Calculations on dimethylbis(methylcyclopentadienyl)hafnium adsorbed on a full inhibitor layer of butanethiol (bound by BuSH + OH* → C4H9S* + H2O; 3.3 per nm²), less one molecule per cell, on amorphous HfO2 with 6.7 OH per nm² (1.19 nm² cell) with transition-state theory on r2SCAN+rVV10 (remark: not checked against measurements; one patch of a glass that a learned potential made; with estimated vibrations) yield a molecular desorption activation energy from the local Arrhenius slope at 250 °C of 0.76 eV, a log10 of the desorption prefactor of the molecularly adsorbed species in s⁻¹ at 250 °C of 18.4, a log10(k_des/s⁻¹) for molecular desorption at 150 °C of 9.3, a log10(k_des/s⁻¹) for molecular desorption at 250 °C of 11.0 and a log10(k_des/s⁻¹) for molecular desorption at 350 °C of 12.2.

Calculations on tricarbonyl(1,3-cyclohexadiene)ruthenium adsorbed on bare TiN(100) (1.16 nm² cell) with transition-state theory on optB88-vdW//r2SCAN+rVV10 (remark: not checked against measurements) yield a molecular desorption activation energy from the local Arrhenius slope at 250 °C of 1.29 eV, a log10(k_des/s⁻¹) for molecular desorption at 150 °C of 4.9, a log10(k_des/s⁻¹) for molecular desorption at 250 °C of 7.9, a log10(k_des/s⁻¹) for molecular desorption at 350 °C of 9.9 and a log10(k_des/s⁻¹) for molecular desorption at 450 °C of 11.3.

With transition-state theory on HSE06-D3(BJ)//r2SCAN+rVV10, we obtain for Mo(CO)6 adsorbed on a full inhibitor layer of CF3COOH (bound by CF3COOH + OH* → C2O2F3* + H2O; 3.6 per nm²) on OH-terminated amorphous Al2O3 (7.2 OH nm⁻²) (1.11 nm² supercell) (remark: not checked against measurements; one patch of a glass that a learned potential made; the slab has a lower form; with estimated vibrations) a molecular desorption activation energy from the local Arrhenius slope at 250 °C of 0.42 eV, a log10(k_des/s⁻¹) for molecular desorption at 150 °C of 11.4, a log10(k_des/s⁻¹) for molecular desorption at 250 °C of 12.4 and a log10(k_des/s⁻¹) for molecular desorption at 350 °C of 13.0.

Calculations on SiH3(NSi2H6) adsorbed on a full inhibitor layer of aniline (bound by aniline → C6H6N* + ½ H2; 2.0 per nm²), less one molecule per cell, on pristine W(110) (1.48 nm² supercell) with transition-state theory on r2SCAN+rVV10 (remark: not checked against measurements; with estimated vibrations) yield a molecular desorption activation energy from the local Arrhenius slope at 250 °C of 6.34 eV, a log10 of the desorption prefactor of the molecularly adsorbed species in s⁻¹ at 250 °C of 21.6, a log10(k_des/s⁻¹) for molecular desorption at 150 °C of -54.0, a log10(k_des/s⁻¹) for molecular desorption at 250 °C of -39.5 and a log10(k_des/s⁻¹) for molecular desorption at 350 °C of -29.7.

With transition-state theory on rev-vdW-DF2//r2SCAN+rVV10, we obtain for tricarbonyl(cycloheptatriene)molybdenum adsorbed on a full inhibitor layer of trimethoxy(propyl)silane (bound by Si(nPr)(OMe)3 + H* → SiC5H13O2* + CH4O; 2.8 per nm²), less one molecule per cell, on amorphous SiO2 with 4.1 OH per nm² (1.45 nm² cell) (remark: not checked against measurements; one patch of a glass that a learned potential made; the slab has a lower form; with estimated vibrations) a molecular desorption activation energy from the local Arrhenius slope at 250 °C of 0.76 eV, a log10(k_des/s⁻¹) for molecular desorption at 150 °C of 8.9, a log10(k_des/s⁻¹) for molecular desorption at 250 °C of 10.6 and a log10(k_des/s⁻¹) for molecular desorption at 350 °C of 11.8.

With transition-state theory on optB88-vdW//r2SCAN+rVV10, we obtain for tetrakis(ethylmethylamido)hafnium adsorbed on a full inhibitor layer of bis(dimethylamino)dimethylsilane (bound by SiMe2(NMe2)2 → SiC6H17N2* + ½ H2; 1.9 per nm²), less one molecule per cell, on bare Ru(0001) (1.57 nm² cell) (remark: not checked against measurements; with estimated vibrations) a molecular desorption activation energy from the local Arrhenius slope at 250 °C of 1.46 eV, a log10(k_des/s⁻¹) for molecular desorption at 150 °C of 3.0, a log10(k_des/s⁻¹) for molecular desorption at 250 °C of 6.3 and a log10(k_des/s⁻¹) for molecular desorption at 350 °C of 8.6.

With transition-state theory on optB88-vdW//r2SCAN+rVV10, we obtain for MoCl5 adsorbed on a full inhibitor layer of acetylacetone (enol) (bound by Hacac + NH2* → C5H7O2* + NH3; 3.4 per nm²) on amorphous Si3N4 surface with 4.3 NH2 nm⁻² and 4.3 NH nm⁻² (1.16 nm² supercell) (remark: not checked against measurements; one patch of a glass that a learned potential made; the slab has a lower form; with estimated vibrations) a molecular desorption activation energy from the local Arrhenius slope at 400 °C of 1.50 eV, a log10(k_des/s⁻¹) for molecular desorption at 250 °C of 4.6, a log10(k_des/s⁻¹) for molecular desorption at 400 °C of 7.9 and a log10(k_des/s⁻¹) for molecular desorption at 550 °C of 9.9.

With transition-state theory on r2SCAN+rVV10, we obtain for tetrakis(dimethylamido)molybdenum adsorbed on a full inhibitor layer of acetylacetone (enol) (bound by Hacac → C5H7O2* + ½ H2; 3.3 per nm²), less one molecule per cell, on bare Mo(110) (1.54 nm² cell) (remark: not checked against measurements; with estimated vibrations) a molecular desorption activation energy from the local Arrhenius slope at 250 °C of 0.81 eV, a log10 of the desorption prefactor of the molecularly adsorbed species in s⁻¹ at 250 °C of 18.6, a log10(k_des/s⁻¹) for molecular desorption at 150 °C of 9.0, a log10(k_des/s⁻¹) for molecular desorption at 250 °C of 10.9 and a log10(k_des/s⁻¹) for molecular desorption at 350 °C of 12.1.

Calculations on bis(tert-butylimido)bis(dimethylamido)molybdenum adsorbed on Cu2O(100) slab with 5.6 bridge-bonded OH per nm² (native Cu oxide model) (1.43 nm² supercell) with transition-state theory on HSE06-D3(BJ)//r2SCAN+rVV10 (remark: not checked against measurements) yield a molecular desorption activation energy from the local Arrhenius slope at 250 °C of 1.36 eV, a log10(k_des/s⁻¹) for molecular desorption at 150 °C of 4.6, a log10(k_des/s⁻¹) for molecular desorption at 250 °C of 7.8, a log10(k_des/s⁻¹) for molecular desorption at 350 °C of 9.9 and a log10(k_des/s⁻¹) for molecular desorption at 450 °C of 11.4.